Simulation summary

Formula & Symmetry & System & Method & Vibrational energy ħω of P in the fixed host (lowest of three modes) [meV] & Vibrational energy ħω of P in the fixed host (middle of three modes) [meV] & Vibrational energy ħω of P in the fixed host (highest of three modes) [meV] \\
\hline
Ni$_2$Al$_3$ & P$\bar{3}$m1, No. 164 & $\mathrm{P_{i}}$ migration, kick-out geometry at rest (P replaces Al, which is ejected), at the highest saddle point of 3D diffusion, nearest neighbours 4 Ni + 5 Al, Al and Ni host atoms relaxed off their sites & r²SCAN & 26 & 29 & 39 \\